Computed values

Calculations on Nb₂Ti₂CN₃ (No. 99) with OFR2 (remark: doubtful: it includes the strain energy of another functional's geometry) yield a formation energy of -1.44 eV atom⁻¹.
With r²SCAN, we obtain for Pt₃PdHf₂ (No. 99) a formation energy of -1.06 eV atom⁻¹.
Calculations on Be₂Pb₄S₃Se₃ (No. 12) with HSE06 yield a formation energy of -0.55 eV atom⁻¹.
With r²SCAN, we obtain for ZnBaOTe (No. 186) a formation energy of -1.84 eV atom⁻¹.
With PBEsol, we obtain for NiTiSi (No. 12) a formation energy of -0.77 eV atom⁻¹.
Calculations on Zr₄N₃ (No. 166) with HSE06 yield a formation energy of -1.64 eV atom⁻¹.
Calculations on BaSbO2Cl (Cmcm) with r²SCAN yield a formation energy of -2.33 eV atom⁻¹.
With MACE-MPA-0 (machine-learned potential), we obtain for YNi3Zn2 (P6/mmm) a formation energy of -0.37 eV atom⁻¹.